First-principles data

| Formula | Space group | Case | Theory | Remark | Result |
|---|---|---|---|---|---|
| CH₃C(C)CHC(C)CH₃(ads) → CH₃C(C)CH(ads) + CH₃CC(ads) on Ru(0001) | - | - | optB88-vdW//rev-vdW-DF2 | the same calculation in rev-vdW-DF2 missed its lab check | ETS − EIS, with the adsorbed reactant as initial state 1.55 eV |
| Si vacancy near the interface of pseudomorphic Si₀.₅Ge₀.₅ on Si(001) | - | site with 4 bonded Si neighbours, 3.4 Å into Si from interface 1 | HISS | one site in one model; the defect moves or rebonds away from this site; the same calculation in HSE06 missed its lab check | E(0/-1) − EV, with EV of Si₀.₅Ge₀.₅ 0.37 eV; E(-1/-2) − EV, with EV of Si₀.₅Ge₀.₅ 0.63 eV |
| B20 BeAu | - | r2SCAN-relaxed structure | HSE06 | - | average carrier speed at the Fermi level 8.43 ×10⁵ m/s |
| CHCHCHCCHO(ads) on Ir(111) | - | - | rev-vdW-DF2 | - | adsorbate net charge from Bader charge analysis -0.55 e; work function change upon adsorption at one adsorbate per 1.03 nm² -1.08 eV; highest harmonic vibrational frequency of the adsorbate 3060 cm-1 |
| gaseous Rh(MeCp)(C4H6)⁻ | - | doublet, rearranged, anion of: (butadiene)(methylcyclopentadienyl)rhodium | ωB97X-D3(BJ) | the ion is at best metastable | E_ZPE 5.343 eV |
| hydroxylated monoclinic HfO2(-111), with 2.3 terminal OH and 2.3 bridging OH per nm² | - | surface Hf atom (bonded to 6 O, and to O of the adsorbate; 1.8 Å below the adsorbate-free surface's top heavy atom; one of 2 alike) beside reacted CO2 (turned into CHO3 (with OH from the slab, on Hf)), coverage 0.76 per nm² | HSE06 ΔSCF on r²SCAN+rVV10 geometries | its lab check passed, but had no case like this; other products may be lower; less sure for a transition metal in a compound | Hf 4f7/2 core-level shift with respect to the substrate line 0.13 eV |
| amorphous InGaZnO4 of low density (5.24 g/cm³) | - | O atom (bonded to 2 In and 1 Ga; to 2 In, 1 Ga and 1 Zn without the defect; 3.34 Å from the defect) at interstitial H (charge -1; as H on metal; nearest metals Ga at 1.5 Å, Ga at 2.8 Å, Zn at 3.0 Å, Ga at 3.1 Å and Zn at 3.7 Å) | r2SCAN | such values missed their lab check; a learned potential made the glass; usually not the lowest form at this charge | NQCC C_Q for ¹⁷O 3.32 MHz; quadrupolar asymmetry 0.71 |
| t-Hf₀.₂₅Zr₀.₇₅O₂:Sr (P42/nmc) with 3.12% Sr on the cation sublattice and 1.56% charge-compensating V_O on the O sublattice | - | zero stress, one Zr₂₄Hf₇SrO₆₃ special quasirandom structure (SQS) | r²SCAN+rVV10 | not checked against measurements; the tetragonal cell is distorted, and is tetragonal only on average | one third of the trace of the optical dielectric tensor 4.97 |
| one Ti atom on free-standing monolayer h-BN with an isolated B vacancy, rim-substituted by 3 O atoms | - | - | HSE06+rVV10 on r²SCAN+rVV10 geometries | the same calculation in r2SCAN+rVV10 missed its lab check | E_sheet + E_free atom − E_sheet+atom at the most stable site 0.98 eV; transition-state energy for penetration relative to the free atom 0.79 eV; energy at the most stable site relative to an adatom on the pristine sheet -0.28 eV; saddle-point energy for permeation through the sheet, relative to an adatom on the pristine sheet 1.49 eV |
| the reaction Ti(CH3)Cl* → Ti(CH3)* + Cl* on Al-terminated γ-TiAl(110) | - | - | RPBE//rev-vdW-DF2 | may include the slab's own magnetism | ETS − EIS, with the adsorbed reactant as initial state 0.93 eV |
| HfF₄(100) | - | reaction Hf* + 4 F* + 2 CH3OH(g) → Hf vacancy + HfF2(OCH3)2(g) + 2 HF(g) at a top Hf atom (originally bonded to 6 F), 1.52 nm² surface cell | HSE06-D3(BJ)//r²SCAN+rVV10 | r2SCAN+rVV10 missed its lab check on which materials etch | overall energy of reaction per atom etched 3.94 eV |
| amorphous Si₃N₄ surface with 4.3 NH₂ nm⁻² and 4.3 NH nm⁻² | - | reaction [C2F3O2]* + MoO2Cl2 → Cl* + [C2F3O2]MoO2Cl at a full inhibitor layer of CF3COOH (bound by CF3COOH + NH2* → C2O2F3* + NH3; 3.4 per nm²), 1.16 nm² supercell | r²SCAN+rVV10 | not checked against measurements; its edge-sharing tetrahedra may be unusually reactive; one patch of a glass that a learned potential made; the slab has a lower form | TS energy relative to separated reactants 1.30 eV; activation energy Ea referenced to the adsorbed state 2.13 eV; ΔE, separated reactants → adsorbed products 0.23 eV; ΔE, separated reactants → separated products 0.77 eV |
| a-InGaZnO (In:Ga:Zn = 2:1:2) | - | O atom (bonded to 2 In and 1 Ga; to 1 In, 1 Ga and 1 Zn without the defect; 2.48 Å from the defect) at interstitial H (charge -1; as H on metal; nearest metals Zn at 1.6 Å, In at 2.1 Å, Zn at 2.5 Å, Ga at 2.5 Å and Zn at 3.2 Å) | r2SCAN | not checked against measurements; a learned potential made the glass; usually not the lowest form at this charge; includes a lasting rearrangement of the glass; without the cell's charged background, about 0.2 eV higher per unit of positive charge; with the core hole its sign may differ | O 1s binding energy shift without final-state effects, relative to the O average in the defect-free film -0.28 eV; initial-state chemical shift of the O 1s XPS binding energy from the same atom's defect-free value -0.23 eV |
| HfO₂ (Pbcn, SG 60) with silicon at 6.25% of cation sites | - | polar-phase (111) in-plane lattice, ε∥ = +1%, this phase in its lowest-energy epitaxial orientation, single quasirandom Hf₃₀Si₂O₆₄ supercell | HSE06 on r²SCAN+rVV10 geometries | not checked against measurements | highest occupied state relative to that of the polar Pca2_1 film (anion alignment) -0.16 eV; conduction band minimum relative to that of the polar Pca21 film (aligned at the anions) 0.22 eV |
| the gas-phase reaction TaCl4(NHEt) → TaCl4(NH2) + C2H4 | - | - | CCSD(T)//PBE0-D3(BJ) | not checked against measurements | enthalpy of reaction at 298 K 73.6 kJ/mol |
| 4H-SiC | - | Ni interstitial (Niᵢ) | r²SCAN with HSE06 band edges | a lower state may be missing; such peaks were too low in GaN | luminescence band maximum for radiative capture of an electron by the defect with charge +1 2.16 eV |
| ZrAl | Cmcm | Zr on Al's site paired with one Al vacancy | RPBE + transition-state theory with r²SCAN vibrations | the same calculation in r2SCAN missed its lab check on diffusion in compounds | log₁₀ of the defect's own diffusivity parallel to c (cm²/s, not multiplied by defect concentration) at 300 °C -10.9 |
| two-atom system of uncharged K and Rh in free space | - | lowest electronic state found, relative to the separated-atom limit | scalar-relativistic r²SCAN | not checked against measurements | V(r = 0.6 Å) 874.0 eV; V(r = 0.7 Å) 521.3 eV; V(r = 0.8 Å) 304.7 eV; V(r = 0.9 Å) 181.1 eV; V(r = 1 Å) 110.8 eV; V(r = 1.1 Å) 69.27 eV |
| surface reaction CHOH_ads → CH_ads + OH_ads on TaSi₂(101̄2), Si termination | - | - | RPBE//rev-vdW-DF2 | not checked against measurements; the surface itself rearranges | reaction energy for separately adsorbed reactants and products -1.80 eV |
| CH2CC adsorbed on Al-terminated RuAl(100) precovered with 1.9 tmm per nm² | - | 1.07 nm² cell, tmm: trimethylenemethane | rev-vdW-DF2 | - | closest C(ads)–Al(surf) contact 2.01 Å; d_max(C-C) within the adsorbate 1.42 Å; length of the C–H bond in the adsorbed state 1.10 Å |
| gaseous As(vinyl) | - | name: vinylarsenic | B2GP-PLYP-D3(BJ)//ωB97X-D3(BJ) | the singlet is spin-contaminated, so the true gap is probably about twice this | singlet–triplet electronic energy gap (ES − ET) 0.32 eV |
| alpha-quartz SiO2 | P3221 | As on Si's site next to C on O's site, charge -1, atom: C with 1 O at 1.44 Å, 1 Si at 1.77 Å and 1 As at 1.79 Å, part of the defect | PBEsol ΔSCF on r²SCAN geometries | such values missed their lab check | ΔEB(C 1s) relative to C_Si (q = 0) -9.26 eV |
| GaN(101̄0) surface with one OH on every surface Ga atom and one H on every surface N atom | - | etch step *Ga + *OH + HCl(g) → *Ga-Cl + H2O(g) (HCl turning OH into H2O), 0.99 nm² surface cell | r²SCAN+rVV10 | the saddle covers only a later part of the step; charges from the smooth valence density | partial charge (Bader) on the reacting gallium at the transition state 1.66 e; partial charge (Bader) on the reacting oxygen at the transition state -1.34 e; partial charge (Bader) on the reacting chlorine at the transition state -0.67 e; partial charge (Bader) on the reacting hydrogen at the transition state 0.64 e |
| monolayer of MoS2 | - | one impact of a neutral 5 eV H atom, incident along the normal, aimed at a point 0.1 Å from the highest Mo atom, on a line that passes 1.77 Å from S at the top and 1.80 Å from S at the top, slab at 0 K, depths below the host's highest atom, negative above it | r²SCAN molecular dynamics | one trajectory, not a mean | depth of the projectile at t = 12.3 fs 0.13 Å; depth of the projectile at t = 14.5 fs -0.49 Å; depth of the projectile at t = 16.6 fs -1.10 Å; depth of the projectile at t = 18.7 fs -1.71 Å; depth of the projectile at t = 20.8 fs -2.32 Å; depth of the projectile at t = 22.9 fs -2.93 Å |